Rb2CdAsH (P21/m)
functional: r2SCAN+rVV10
cell volume per atom: 29.9 Å^3/atom

CH6Cl3HgN (P32)
functional: r2SCAN+rVV10
nearest-neighbour N–H distance: 1.02 angstrom
nearest-neighbour H–C distance: 1.09 angstrom
nearest-neighbour H–Cl distance: 2.20 angstrom
nearest-neighbour Hg–Cl distance: 2.37 angstrom

La3NiIn5 (P-62m)
functional: r2SCAN
reflectance at 450 nm: 58 %
reflectance at 550 nm: 52 %
reflectance at 633 nm: 57 %
reflectance at 650 nm: 56 %

InPd<sub>4</sub>Si<sub>3</sub>Y<sub>2</sub> (P-4m2)
functional: r2SCAN
interband contribution to ε<sub>2</sub> at 3 eV: 7.3
interband contribution to ε<sub>2</sub> at 5 eV: 7.4

sodium iron double tungstate (NaFeW<sub>2</sub>O<sub>8</sub>) (P2/c)
functional: r2SCAN+U
CBM effective mass: 48.00 mₑ

F<sub>19</sub>Fe<sub>10</sub>O (Amm2)
functional: r2SCAN+U
bulk modulus B: 113 GPa

RuSi<sub>2</sub>TaY<sub>2</sub> (P-4m2)
functional: r2SCAN
cell volume per atom: 19.6 Å^3/atom

AtAu<sub>4</sub>Cs<sub>5</sub> (I4/m)
functional: r2SCAN
cell volume per atom: 51.4 Å^3/atom

Cl<sub>4</sub>Ga (C2/m)
functional: r2SCAN+rVV10
main component V<sub>zz</sub> of the EFG tensor at Ga: -10.6 ×10²¹ V/m²
η of the EFG at Ga: 0.82
Ga NQCC (absolute value): 43.8 MHz
highest-frequency Ga NQR line: 24.2 MHz

Ti4Co3Ni (R-3m)
functional: r2SCAN
stiffness coefficient c<sub>11</sub>: 266 GPa
stiffness coefficient c<sub>12</sub>: 111 GPa
stiffness coefficient c<sub>13</sub>: 101 GPa
stiffness coefficient c<sub>33</sub>: 277 GPa
stiffness coefficient c<sub>44</sub>: 69.6 GPa
stiffness coefficient c<sub>14</sub>: -13.6 GPa

Cl<sub>5</sub>Cs<sub>12</sub>O<sub>3</sub> (P-62m)
functional: r2SCAN+rVV10
main component V<sub>zz</sub> of the EFG tensor at O: -1.10 ×10²¹ V/m²
η of the EFG at O: 0.78
O NQCC (absolute value): 0.681 MHz
highest-frequency O NQR line: 0.187 MHz

CuGaY<sub>2</sub> (P4/mmm)
functional: r2SCAN
interband contribution to ε<sub>2</sub> at 0.5 eV: 20
interband contribution to ε<sub>2</sub> at 0.75 eV: 13
interband contribution to ε<sub>2</sub> at 1 eV: 9.0
interband contribution to ε<sub>2</sub> at 1.25 eV: 14
interband contribution to ε<sub>2</sub> at 1.5 eV: 22
interband contribution to ε<sub>2</sub> at 2 eV: 16

Ag<sub>3</sub>F<sub>8</sub>Ta (C2/c)
functional: r2SCAN
CBM effective mass: 0.60 mₑ

BrCl<sub>4</sub>Np (P-1)
functional: r2SCAN+rVV10
nearest-neighbour Np–Cl distance: 2.45 angstrom
nearest-neighbour Np–Br distance: 2.62 angstrom

LaPd<sub>2</sub>PtSi (P4mm)
functional: r2SCAN
unscreened intraband plasma energy: 4.42 eV
smallest principal Drude plasma energy ħω_p: 3.79 eV
lowest plasmon energy: 12.56 eV
plasmonic figure of merit −ε′/ε″ at 633 nm: 0.21
solar absorptance at zero transmittance: 42 %
T<sub>lum</sub> (film thickness 10 nm): 32 %

Ba<sub>2</sub>Pd<sub>4</sub>Sn<sub>3</sub> (Cmce), 119Sn Mössbauer parameters
functional: r2SCAN
average Mössbauer isomer shift (IS) referenced to CaSnO<sub>3</sub> or SnO<sub>2</sub>: 1.97 mm/s

RbS<sub>4</sub>Tl (P1)
functional: r2SCAN+rVV10
cell volume per atom: 28.4 Å^3/atom

Sc4AlC2Bi (P-6m2)
functional: r2SCAN
interband contribution to ε<sub>2</sub> at 0.5 eV: 14
interband contribution to ε<sub>2</sub> at 0.75 eV: 40
interband contribution to ε<sub>2</sub> at 1 eV: 28
interband contribution to ε<sub>2</sub> at 1.25 eV: 16
interband contribution to ε<sub>2</sub> at 1.5 eV: 13
interband contribution to ε<sub>2</sub> at 2 eV: 13

Ba2In5Ge3 (P-4m2)
functional: r2SCAN
small-sphere absorption in water over the 400–700 nm range: 13 μm²/μm³
small-sphere absorption in water over the 700–1350 nm range: 3.3 μm²/μm³

Ag<sub>3</sub>Cd<sub>2</sub>O<sub>6</sub>Ru (C2/m)
functional: r2SCAN
distance to the convex hull: 0.0 meV per atom
cohesive energy of the solid: 3.66 eV/atom
density: 7.06 g cm⁻³

InCr5Se8 (Cm)
functional: r2SCAN with spin–orbit coupling
anisotropy constant K: 0.064 MJ/m³
MCA energy: 0.024 meV per magnetic atom
spin contribution to the magnetization: 0.57 T

Mg<sub>2</sub>Pt<sub>3</sub>Zn<sub>4</sub> (C2/m)
functional: r2SCAN
average Bader charge of Mg: 1.62 e
average Bader charge of Pt: -1.34 e
average Bader charge of Zn: 0.19 e

Ba(OH)Br·2H<sub>2</sub>O (P4/nmm)
functional: r2SCAN+rVV10
G: 14.1 GPa
modulus of elasticity: 36.7 GPa
Poisson's ratio σ: 0.30
density: 3.75 g cm⁻³
bulk modulus: 29.4 GPa
universal elastic anisotropy index: 1.6

GaIn<sub>2</sub>Sc<sub>3</sub> (P4/mmm)
functional: r2SCAN
3d orbital population per Sc atom (occupied states): 1.9
E<sub>F</sub>-referenced center of mass of the occupied Sc 3d partial DOS: -1.57 eV
5s orbital population per In atom (occupied states): 1.1
E<sub>F</sub>-referenced center of mass of the occupied In 5s partial DOS: -5.94 eV
5p orbital population per In atom (occupied states): 2.4
E<sub>F</sub>-referenced center of mass of the occupied In 5p partial DOS: -2.60 eV

RbCo2CrCl8 (R-3)
functional: r2SCAN+U+rVV10
total magnetic moment per atom: 0.25 μ_B/atom

Cu<sub>4</sub>RhY (F-43m)
functional: r2SCAN
4d orbital population per Y atom (occupied states): 2.3
E<sub>F</sub>-referenced center of mass of the occupied Y 4d partial DOS: -2.87 eV
4d orbital population per Rh atom (occupied states): 8.6
E<sub>F</sub>-referenced center of mass of the occupied Rh 4d partial DOS: -1.72 eV
3d orbital population per Cu atom (occupied states): 9.7
E<sub>F</sub>-referenced center of mass of the occupied Cu 3d partial DOS: -3.20 eV

B<sub>2</sub>Ru<sub>5</sub>WY<sub>2</sub> (P4/mbm)
functional: r2SCAN
4d orbital population per Y atom (occupied states): 2.1
E<sub>F</sub>-referenced center of mass of the occupied Y 4d partial DOS: -2.55 eV
5d orbital population per W atom (occupied states): 4.6
E<sub>F</sub>-referenced center of mass of the occupied W 5d partial DOS: -3.08 eV
4d orbital population per Ru atom (occupied states): 7.3
E<sub>F</sub>-referenced center of mass of the occupied Ru 4d partial DOS: -2.42 eV

Pt<sub>2</sub>Sn (I4/mmm)
functional: r2SCAN
cell volume per atom: 19.3 Å^3/atom

silver(II) fluoride (AgF<sub>2</sub>) (I4/mcm)
functional: r2SCAN
stiffness coefficient c<sub>11</sub>: 83.3 GPa
stiffness coefficient c<sub>12</sub>: 44.5 GPa
stiffness coefficient c<sub>13</sub>: 54.1 GPa
stiffness coefficient c<sub>33</sub>: 111 GPa
stiffness coefficient c<sub>44</sub>: 14.9 GPa
stiffness coefficient c<sub>66</sub>: 21.1 GPa

La2RhGa5 (Cmcm)
functional: r2SCAN
average Bader charge of La: 1.48 e
average Bader charge of Rh: -1.22 e
average Bader charge of Ga: -0.35 e

Ti2CrCu (P4/mmm, No. 123)
functional: r2SCAN
bare plasma frequency ω<sub>pl</sub>: 4.37 eV
root-mean-square Fermi velocity: 3.43 ×10⁵ m/s
ρλ: 9.65 ×10⁻¹⁶ Ω m²
spin polarisation of the current: 17 %

Ba<sub>6</sub>S<sub>14</sub>Zn<sub>6</sub>Zr (I4/mcm)
functional: r2SCAN+rVV10
stiffness coefficient c<sub>11</sub>: 79.3 GPa
stiffness coefficient c<sub>12</sub>: 33.4 GPa
stiffness coefficient c<sub>13</sub>: 39.2 GPa
stiffness coefficient c<sub>33</sub>: 119 GPa
stiffness coefficient c<sub>44</sub>: 32.9 GPa
stiffness coefficient c<sub>66</sub>: 29.1 GPa